DFT results

We ran HSE06 ΔSCF on r2SCAN+rVV10 geometries on an O atom (bonded to Ga and As of the surface; accepting an H bond from O) of reacted H2O2 (split into H2O (on Ga) and O (on As and Ga)) on clean (110) surface of GaAs (θ = 0.74 nm⁻²) (remark: its lab check passed, but had no case like this; other products may be lower) and found that its binding energy E$_{b}$ of the oxygen 1s level with respect to the vacuum level of the surface without adsorbates (calibrated to one measured line) is 535.08 eV.
We ran r2SCAN ΔSCF on r2SCAN+rVV10 geometries on a surface O atom (bonded to H and Si, and to Sn of the adsorbate; donating an H bond to O; level with the adsorbate-free surface's top heavy atom) beside intact adsorbed SnCl2 on α-cristobalite SiO$_{2}$ (101) with silanol number α$_{OH}$ = 4.9 nm⁻² (single silanols) (θ = 0.61 nm⁻²) (remark: its lab check passed, but had no case like this) and found that its binding energy E$_{b}$ of the oxygen 1s level with respect to the vacuum level of the surface without adsorbates (calibrated to one measured line) is 539.25 eV, its XPS chemical shift of O 1s from the substrate component is 1.27 eV, its initial-state contribution to the O 1s core-level shift relative to the substrate peak is 1.32 eV and its relaxation contribution to the O 1s chemical shift with respect to the substrate peak is -0.05 eV.
We ran HSE06 ΔSCF on r2SCAN+rVV10 geometries on an O atom (bonded to H and C, and to Si of the surface) of intact adsorbed MeOH on β-Si$_{3}$N$_{4}$ (10-10) surface without adsorbates (θ = 0.76 nm⁻²) (remark: its lab check passed, but had no case like this) and found that its binding energy E$_{b}$ of the oxygen 1s level with respect to the vacuum level of the surface without adsorbates (calibrated to one measured line) is 542.24 eV.
When a surface O atom (bonded to Al, and to Si of the adsorbate; level with the adsorbate-free surface's top heavy atom) beside the adsorbed product of the step O-H* + Si2Cl6 → O-Si(SiCl3)Cl2* + HCl (SiCl3 = trichlorosilyl) on AlN(10-10), with one OH on each top Al and one H on each top N (coverage 1.08 per nm²) is calculated with HSE06 ΔSCF on r2SCAN+rVV10 geometries (remark: its lab check passed, but had no case like this; the surface is metastable, as it has a lower form; the product may have lower forms), the binding energy E$_{b}$ of the oxygen 1s level with respect to the vacuum level of the surface without adsorbates (calibrated to one measured line) is 536.37 eV.
We ran HSE06 ΔSCF on r2SCAN+rVV10 geometries on a surface O atom (bonded to H and Hf, and to Al of the adsorbate; donating an H bond to O; level with the adsorbate-free surface's top heavy atom) beside intact adsorbed Al(NMe2)3 on monoclinic HfO$_{2}$(-111) hydroxylated to 2.3 bridged and 2.3 terminal OH groups/nm² (θ = 0.76 nm⁻²) (remark: its lab check passed, but had no case like this) and found that its binding energy E$_{b}$ of the oxygen 1s level with respect to the vacuum level of the surface without adsorbates (calibrated to one measured line) is 537.03 eV and its XPS chemical shift of O 1s from the substrate component is 1.83 eV.
We ran RPBE ΔSCF on r2SCAN+rVV10 geometries on an O atom (in C5H7O2; bonded to C, and to 2 W of the surface) of the adsorbed product of the step Cu(acac)2 → Cu(acac)* + acac* on bare W(110) (coverage 0.88 per nm²) (remark: its lab check passed, but had no case like this; the product may have lower forms) and found that its BE(O 1s) relative to the Fermi edge with single-line experimental calibration is 531.67 eV.
When an O atom (in O4Ru; bonded to Ru) of reacted RuO4 (inserted into a surface bond) on dimerized Ge(100) (2×1) with a monolayer of Cl, one on each dimer atom (θ = 0.78 nm⁻²) is calculated with HSE06 ΔSCF on r2SCAN+rVV10 geometries (remark: its lab check passed, but had no case like this; other products may be lower; less sure, as electrons probably drifted into a level that the hole pulls down), the binding energy E$_{b}$ of the oxygen 1s level with respect to the vacuum level of the surface without adsorbates (calibrated to one measured line) is 536.51 eV.
When a surface O atom (bonded to 3 Al, and to Si of the adsorbate; level with the adsorbate-free surface's top heavy atom) beside intact adsorbed SiH2 on clean α-Al$_{2}$O$_{3}$(0001) surface (θ = 0.73 nm⁻²) is calculated with PBEsol ΔSCF on r2SCAN+rVV10 geometries (remark: its lab check passed, but had no case like this; at best metastable, as a reacted form is lower), the binding energy E$_{b}$ of the oxygen 1s level with respect to the vacuum level of the surface without adsorbates (calibrated to one measured line) is 536.52 eV and the XPS chemical shift of O 1s from the substrate component is 1.05 eV.